F10 Rb1 Sm3 [Fm3̄m], (100) surface plane, Sm termination above a half layer of Rb and 4 F, from the bulk band edges
functional: r2SCAN
remark: 4f levels left out
IP: 7.91 eV